Formula, Space group, Case, Theory, Remark, Result
NiSi, Pnma, "MnP-type structure, axes b < a < c, in tension along [011], other stresses relaxed", DFT (r2SCAN), the structure may change to another form before the highest stress, distance between the Ni-Ni neighbours that the load stretches most (at 8.8% tensile strain) 3.116 Å; distance between the Ni-Ni neighbours that the load stretches most (at 9.4% tensile strain) 3.158 Å; distance between the Ni-Ni neighbours that the load stretches most (at 10% tensile strain) 3.196 Å; distance between the Ni-Ni neighbours that the load stretches most (at 11.2% tensile strain) 3.270 Å; distance between the Ni-Ni neighbours that the load stretches most (at 11.9% tensile strain) 3.304 Å; distance between the Ni-Ni neighbours that the load stretches most (at 12.5% tensile strain) 3.334 Å
NiAl, #221, "under a constant hydrostatic pressure of 4 GPa, in tension along [100], other stresses relaxed, stress and strain counted from the hydrostatic state", DFT (r2SCAN), -, distance between the Ni-Ni neighbours that the load stretches most (at 27.5% tensile strain) 3.621 Å; distance between the Ni-Ni neighbours that the load stretches most (at 30% tensile strain) 3.692 Å; distance between the Ni-Ni neighbours that the load stretches most (at 32.5% tensile strain) 3.763 Å; distance between the Ni-Ni neighbours that the load stretches most (at 35% tensile strain) 3.834 Å; distance between the Ni-Ni neighbours that the load stretches most (at 37.5% tensile strain) 3.905 Å